MgFeTi2O6 (space group P1) by r2SCAN => net moment 0.00 μB/atom